Computed values

1. reaction Al(dmap)(CH3)2* → Al(CH3)2* + dmap* on Al/Ni-terminated NiAl(110) precovered with 2.4 dmap per nm², 1.64 nm² cell, dmap: 1-dimethylamino-2-propoxide: rev-vdW-DF2 (remark: this method missed its lab check on clean surfaces' barriers; the layer has a lower arrangement that the search missed; the layer rearranges into a higher form than its reference, and a lower one may exist; it binds differently on the clean surface) transition-state energy relative to that on the clean surface, both referenced to the gas phase 1.42 eV
2. hydroxylated α-cristobalite SiO2(101) (4.9 OH/nm², single silanols), etch step (*O)2Si(OH)2 + H2O(g) → (*O)Si(OH)3 + *OH (H2O breaking the Si-O back bond, with a neighbouring group of the surface as the proton's relay; once the site has reacted with 1 H2O), in-plane cell area of 1.63 nm²: rev-vdW-DF2//r2SCAN+rVV10 (remark: not checked against measurements) E_ads = E(surface + reactant) − E(surface) − E(reactant) -0.66 eV, ΔE (separated reactants → product) -0.10 eV, reaction energy from separated reactants to product at the most favorable site found -0.31 eV
3. one H2 molecule on free-standing monolayer 1H-MoTe2 with one Te vacancy in the upper face: RPBE-D3(0) on r2SCAN+rVV10 geometries (remark: r2SCAN+rVV10 missed its lab check on the few such cases measured; the molecule can also react with the sheet) E_ads,phys (upper side, < 0 if bound) -0.107 eV
4. amorphous In-Ga-Zn-O (In:Ga:Zn = 2:3:1), 102 O atoms, melt-quench model no. 8, without defects: r²SCAN (remark: such values missed their lab check; a learned potential made the glass) average magnitude of the ¹⁷O quadrupole coupling constant C_Q over all O atoms 4.23 MHz, mean absolute ¹⁷O C_Q of the 63 OM3 sites (M = metal) 5.02 MHz, mean absolute ¹⁷O C_Q of the 39 OM4 sites (M = metal) 2.94 MHz
5. dissociation of adsorbed SiHCl3 into adsorbed SiCl3 and adsorbed H on Ni-terminated δ-Ni2Si(100), axes ordered b < a < c, at a PF3 precoverage of 2.9 nm⁻², A = 1.05 nm²: rev-vdW-DF2 (remark: this method missed its lab check on clean surfaces' barriers; the layer rearranges into a higher form than its reference, and a lower one may exist) Ea,rev (from separately adsorbed products) 0.57 eV, transition-state level on the energy profile, with the gas-phase reactant as zero -1.19 eV, transition-state energy relative to that on the clean surface, both referenced to the gas phase 0.34 eV
6. the gas-phase ligand exchange NbH3Cp2 + SiH2Cl2 → NbH2Cp2Cl + SiH3Cl: ωB97M-V//ωB97X-D3(BJ) (remark: not checked against measurements) ΔHr(T = 298 K) 16.5 kJ/mol, ΔGr at 1 bar and 100 °C 16.9 kJ/mol, ΔGr at 1 bar and 200 °C 17.1 kJ/mol, ΔGr at 1 bar and 300 °C 17.4 kJ/mol, ΔGr at 1 bar and 400 °C 17.8 kJ/mol
7. vapor-phase protolysis InCp + HBr → InBr + C5H6: transition-state theory with Eckart tunneling on ωB97M-V//ωB97X-D3(BJ) (remark: this method missed its lab check on rates) log₁₀ reaction probability per collision (100 °C, high-pressure limit) -8.8, log₁₀ reaction probability per collision (200 °C, high-pressure limit) -7.7, log₁₀ reaction probability per collision (300 °C, high-pressure limit) -6.9, log₁₀ reaction probability per collision (400 °C, high-pressure limit) -6.4
8. ZrC (Fm-3m), Pd migration by the vacancy mechanism, on Zr's site, paired with a vacancy of Zr, rich limits set by the pure elements or spontaneous vacancies, ignoring other compounds: RPBE on r2SCAN geometries (remark: the same calculation in r2SCAN missed its lab check; a lower path may be missing; diffusion in real samples may be far faster) Q with thermal equilibrium vacancies (Zr-rich limit) 8.29 eV, Q with thermal equilibrium vacancies (C-rich limit) 7.42 eV
9. HCOOH adsorbed on Mo(110) already carrying 1.7 C6H6 adsorbates per square nanometre, A = 1.75 nm²: RPBE//rev-vdW-DF2 (remark: the same calculation in rev-vdW-DF2 missed its lab check on clean surfaces; the clean surface's cell may differ in width) adsorption energy relative to that on the clean surface (positive = destabilized) 0.12 eV
10. added Ga atom in a-HfO2, total charge +2, EF halfway between the band edges, sample mean over cells with the metal at each cell's lowest-energy site: r2SCAN+rVV10 on r2SCAN geometries (remark: not checked against measurements; a learned potential made the glass; charge or spin leaves the guest in some cells) incorporation energy with respect to bulk Ga 0.29 eV, formation energy with μ_Ga set to the energy of an isolated Ga atom -2.74 eV
11. diamond-cubic Ge (Fd-3m), Ir on Ge's site, neutral, 1 unpaired electron: HSE06 (partly with r2SCAN force constants) + T-matrix and Boltzmann transport (remark: the same calculation in r2SCAN missed its lab check; leaves out scattering by the defect's spin or reorientation; from a small supercell, whose images affect the defect strongly) phonon thermal conductivity at room temperature and a defect density of 1 × 10¹⁷ cm⁻³ 66.2 W m-1 K-1, phonon thermal conductivity at room temperature and a defect density of 1 × 10¹⁸ cm⁻³ 63.8 W m-1 K-1, phonon thermal conductivity at room temperature and a defect density of 1 × 10¹⁹ cm⁻³ 52.7 W m-1 K-1, phononic thermal conductivity at room temperature with 1 × 10²⁰ defects per cubic centimeter 29.6 W m-1 K-1, lattice thermal conductivity at room temperature for a defect concentration of 1 × 10²¹ cm⁻³ 10.6 W m-1 K-1
12. amorphous ternary oxide containing indium and gallium in a mole ratio of 2 to 1, O atom (bonded to 4 In; 3.71 Å from the defect) at an O vacancy (charge +2; the missing O was bonded to 2 In and 1 Ga; nearest metals Ga at 2.0 Å, In at 2.3 Å, In at 2.6 Å, Ga at 2.9 Å and Ga at 3.7 Å): r²SCAN (remark: such values missed their lab check; a learned potential made the glass) C_Q (e²qQ/h) of ¹⁷O 3.77 MHz, quadrupole asymmetry parameter η 0.40
13. substitutional Hf on the Si site near the interface of orthorhombic Hf0.5Zr0.5O2(100) on amorphous SiO2, site in the amorphous SiO2 film, 1.2 Å off interface 2, CN = 4 (O): HISS (remark: one site in one model; its rebonding leaves an atom further out short of a bond; involves a charge at which the stack's own anions bond to each other; the same calculation in HSE06 missed its lab check) Hubbard U of the defect level, U_eff, with q = +1 as the middle charge state -0.68 eV
14. vitreous Hf2Si2O5N2, one H2 molecule, at one cell's bottleneck, in a ring of 1 Hf, 5 Si, 4 N and 2 O atoms, centred 1.98 Å from the nearest atom of the undisturbed glass, closest contact H to O 2.15 Å, at the transition state: r2SCAN+rVV10 (remark: a learned potential made the glass) guest harm. vib. freq. (highest, glass fixed) 4530 cm^-1, ω_harm of the guest (2nd highest mode, fixed host) 890 cm^-1, guest harm. vib. freq. (3rd highest, glass fixed) 690 cm^-1, 4th highest guest harmonic frequency in the frozen-host approximation 450 cm^-1, 5th highest guest harmonic frequency in the frozen-host approximation 170 cm^-1
15. Si(111) covered by 1 ML Cl (one per top Si atom), etch step F(g) → F (on the site's own Si), with none of the surface's bonds parted (the first reaction of F• near the Si-Si back bond of (*Si)3SiCl), cell area 1.15 nm²: rev-vdW-DF2//r2SCAN+rVV10 (remark: r2SCAN+rVV10 missed its lab check on barriers; another bond may react more easily; its electronic state is in doubt; semilocal DFT tends to lower or remove radicals' barriers; the etchant has already bound at the start; the saddle covers only part of the step; the saddle may be that of another motion) energy barrier for the back reaction 0.31 eV
16. initially bare TiN(100), with N replaced by 2 O at 2.8 per nm², recoil ejection of TiO3 from the surface, TiO3 kicked as a unit along the outward surface normal, shared ligands included, bound by 3 Ti-N and 8 O-Ti bonds, Ti 1.64 Å below the topmost atom, 0.71 nm² supercell, T = 0 K: r2SCAN+rVV10 on r2SCAN geometries (remark: not checked against measurements) neutral TiO3 removal energy at frozen geometry 16.61 eV